* reaction NiI2(g) + e⁻ → NiI⁺(g) + I⁻(g) + e⁻: ωB97M-V//ωB97X-D3(BJ) (remark: not checked against measurements; a ground state's spin is unsure) thermochemical threshold energy at 0 K 7.89 eV
* the gas-phase dissociative electron attachment e⁻ + ReBr5 → ReBr4⁻ + Br: r²SCAN-D4//ωB97X-D3(BJ) (remark: not checked against measurements) thermochemical threshold energy at 0 K -0.95 eV
* gas-phase electron-impact dissociative ionization e + SiH(OH)2 → Si(OH)2⁺ + H + 2e: CCSD(T)//ωB97X-D3(BJ) (remark: not checked against measurements) thermochemical threshold energy at 0 K 10.84 eV
* the gas-phase dissociative electron attachment e⁻ + ZnMe(OiPr) → Zn(OiPr)⁻ + CH3: PBE0-D3(BJ)//ωB97X-D3(BJ) (remark: not checked against measurements) thermochemical threshold energy at 0 K 1.48 eV
* dissociative ionization of gaseous NiF(OH) into Ni(OH) + F⁺ + 2 e⁻ by electron impact: B2GP-PLYP-D3(BJ)//ωB97X-D3(BJ) (remark: not checked against measurements; spin-contaminated; an electronic state is unsure) thermochemical threshold energy at 0 K 22.84 eV
* gas-phase dissociative electron attachment e⁻ + CF3CH=CHF → CF3 + CHF=CH⁻, parent molecule: (E)-1,3,3,3-tetrafluoropropene: PBE0-D3(BJ)//ωB97X-D3(BJ) (remark: not checked against measurements) thermochemical threshold energy at 0 K 3.23 eV
* the gas-phase ion-pair formation e⁻ + InCpCl2 → InCl2⁻ + Cp⁺ + e⁻: ωB97M-V//ωB97X-D3(BJ) (remark: not checked against measurements) thermochemical threshold energy at 0 K 7.20 eV
* gas-phase dissociative electron attachment e⁻ + Ta(NtBu)(NEt2) → Ta(NEt2)⁻ + NtBu: PBE0-D3(BJ)//ωB97X-D3(BJ) (remark: not checked against measurements) thermochemical threshold energy at 0 K 5.57 eV
* dissociative ionization of gaseous TiF4 into TiF3 + F⁺ + 2 e⁻ by electron impact: PBE0-D3(BJ)//ωB97X-D3(BJ) (remark: not checked against measurements) thermochemical threshold energy at 0 K 23.02 eV
* the gas-phase dissociative electron attachment e⁻ + CCl2Br → CCl2⁻ + Br: ωB97M-V//ωB97X-D3(BJ) (remark: not checked against measurements) thermochemical threshold energy at 0 K 0.59 eV
* fragmentation of gaseous AlH(NH2) into AlH and NH2⁻ upon electron capture: B2GP-PLYP-D3(BJ)//ωB97X-D3(BJ) (remark: not checked against measurements) thermochemical threshold energy at 0 K 2.46 eV
* gas-phase ion-pair formation e⁻ + Bi(OMe) → Bi⁺ + OCH3⁻ + e⁻: CCSD(T)//ωB97X-D3(BJ) (remark: not checked against measurements; an atom's spin-orbit lowering may be too small) thermochemical threshold energy at 0 K 7.91 eV
* SeO2⁻ formation by electron attachment to gas-phase SeO2Cl with loss of a neutral chlorine atom: r²SCAN-D4//ωB97X-D3(BJ) (remark: not checked against measurements) thermochemical threshold energy at 0 K -0.99 eV
* the gas-phase dissociative ionization e⁻ + ZnHMe → ZnH⁺ + CH3 + 2 e⁻: B2GP-PLYP-D3(BJ)//ωB97X-D3(BJ) (remark: not checked against measurements) thermochemical threshold energy at 0 K 10.94 eV
* Al⁻ formation from gaseous Al(O2CH) by electron attachment with loss of neutral O2CH: PBE0-D3(BJ)//ωB97X-D3(BJ) (remark: not checked against measurements) thermochemical threshold energy at 0 K 4.65 eV
* gas-phase dissociative electron attachment e⁻ + TeH(SiMe3) → Te(SiMe3)⁻ + H: PBE0-D3(BJ)//ωB97X-D3(BJ) (remark: not checked against measurements) thermochemical threshold energy at 0 K 0.56 eV
* gas-phase electron-impact dissociative ionization e + SiClBrI → SiBrI⁺ + Cl + 2e: r²SCAN-D4//ωB97X-D3(BJ) (remark: not checked against measurements) thermochemical threshold energy at 0 K 11.88 eV
* the gas-phase dissociative ionization e⁻ + InOI → InO + I⁺ + 2 e⁻: CCSD(T)//ωB97X-D3(BJ) (remark: not checked against measurements) thermochemical threshold energy at 0 K 12.51 eV
* the gas-phase dissociative ionization e⁻ + Al(tBu)2 → Al(tBu)⁺ + tBu + 2 e⁻: CCSD(T)//ωB97X-D3(BJ) (remark: not checked against measurements) thermochemical threshold energy at 0 K 8.48 eV
* gas-phase dissociative ionization e⁻ + Rh(dmae)2 → Rh(dmae)⁺ + dmae + 2 e⁻, dmae: 2-dimethylaminoethoxo: ωB97M-V//ωB97X-D3(BJ) (remark: not checked against measurements) thermochemical threshold energy at 0 K 11.09 eV
* gas-phase reaction e + MoH2Cl2 → MoH2Cl⁺ + Cl + 2e with rearrangement of the fragment ion: CCSD(T)//ωB97X-D3(BJ) (remark: not checked against measurements) thermochemical threshold energy at 0 K 12.02 eV
* the gas-phase dissociative electron attachment e⁻ + (SiMeCl2)2 → CH3SiCl2SiCl2CH2⁻ + H, parent molecule: 1,1,2,2-tetrachloro-1,2-dimethyldisilane: CCSD(T)//ωB97X-D3(BJ) (remark: not checked against measurements) thermochemical threshold energy at 0 K 2.01 eV
* gas-phase dissociative electron attachment e⁻ + Al(acac)2 → Al(acac) + acac⁻, acac: acetylacetonato: r²SCAN-D4//ωB97X-D3(BJ) (remark: not checked against measurements) thermochemical threshold energy at 0 K 2.42 eV
* TaOCl⁻ formation by electron attachment to gas-phase TaOCl2 with loss of a neutral chlorine atom: ωB97M-V//ωB97X-D3(BJ) (remark: not checked against measurements) thermochemical threshold energy at 0 K 3.36 eV